an isolated slab with 4 metal-atom layers built from bulk ferroelectric Pca21 Hf0.5Zr0.5O2 in the (001) orientation (P ∥ c, alternating Hf/Zr planes, 2 H2O(ads) per face and 1 H⁺ moved (P+ face → P− face) per 26 Å²) was studied in one-shot HSE06 on r2SCAN+rVV10 orbitals and geometries (remark: not checked against measurements; sensitive to the arrangement of H; the k-mesh can miss a band edge), where its IP of the P+ surface equals 6.78 eV, its ionisation energy at the polarisation's negative face equals 6.36 eV, its EA of the positively polarized surface equals 1.00 eV, its depth of the conduction band minimum below the vacuum level of the negative polar face equals 0.58 eV and its calculated VBM–CBM gap (counting any surface states) equals 5.78 eV.

Within r2SCAN+rVV10, a free-standing (100) film of 8 cation layers cut from tetragonal (P42/nmc) HfO2 (indexed on a 3.6 × 3.6 × 5.2 Å cell, at -3% biaxial strain, bare) (remark: not checked against measurements; the film left that phase as it relaxed, and what it became depends on the search; the k-mesh can miss a band edge) is found to have a mean IE of the two faces of 6.07 eV, an electron affinity averaged over both surfaces of 2.20 eV and a calculated VBM–CBM gap (counting any surface states) of 3.87 eV.

a free-standing (100) film of 6 cation layers cut from body-centred tetragonal (P42/mnm) AlN (indexed with a = 5.3 Å, b = 5.3 Å, c = 3.1 Å, no adsorbates) was studied in r2SCAN+rVV10 (remark: the same calculation in HSE06 missed its lab check; the k-mesh can miss a band edge), where its IP (bulk VBM, average of both sides) equals 6.22 eV.

Within HSE06 on r2SCAN+rVV10 geometries, a slab model of the monoclinic ZrO2 (-101) surface (P21/c, free-standing, 8 cation layers) (3 O replaced by NH on each surface per 35 Å² cell) (remark: not checked against measurements; sensitive to the arrangement of H; the k-mesh can miss a band edge) is found to have a mean IE of the two faces of 5.38 eV, an electron affinity averaged over both surfaces of 0.78 eV and a calculated VBM–CBM gap (counting any surface states) of 4.61 eV.

a free-standing (001) film of 4 cation layers cut from α-PbO2-type (Pbcn) GeO2 (indexed on a 4.3 × 5.3 × 4.8 Å cell, bare) was studied in one-shot HSE06 on r2SCAN+rVV10 orbitals and geometries (remark: not checked against measurements; it may have no barrier to the lower form; only metastable; the k-mesh can miss a band edge), where its mean IE of the two faces equals 9.03 eV, its electron affinity averaged over both surfaces equals 5.82 eV and its calculated VBM–CBM gap (counting any surface states) equals 3.21 eV.

an unsupported (100) thin film of brookite-phase TiO2 with 6 cation layers (reference cell for hkl: 9.2 × 5.4 × 5.1 Å, adsorbate loading per face: 4 H2O per 28 Å²) was studied in HSE06 on r2SCAN+rVV10 geometries (remark: this method missed its lab check; some molecules are loosely bound and turn easily; sensitive to the arrangement of H; the k-mesh can miss a band edge), where its IP (bulk VBM, average of both sides) equals 7.38 eV.

a substrate-free HfO2 film 6 cation layers thick, cut parallel to the (101) plane of the tetragonal P42/nmc crystal (Miller indices based on a 3.6 × 3.6 × 5.2 Å unit cell, unpassivated, 2 In_Hf + 1 V_O per 45 Å² cell, In in the first subsurface cation layer) was studied in r2SCAN+rVV10 (remark: not checked against measurements; the doped film is only metastable; the k-mesh can miss a band edge), where its dopant-side surface ionization potential equals 6.24 eV, its ionisation energy of the far face equals 7.16 eV, its EA (surface nearest the dopants) equals 2.45 eV, its electron affinity (EA) at the face farther from the dopants equals 3.37 eV and its calculated VBM–CBM gap (counting any surface states) equals 3.78 eV.

a freestanding (210)-oriented film of rocksalt MgO (Fm-3m, 16 cation layers thick) (no adsorbates) was studied in r2SCAN+rVV10 (remark: not checked against measurements; the k-mesh can miss a band edge), where its mean IE of the two faces equals 5.60 eV, its electron affinity averaged over both surfaces equals 1.74 eV and its calculated VBM–CBM gap (counting any surface states) equals 3.86 eV.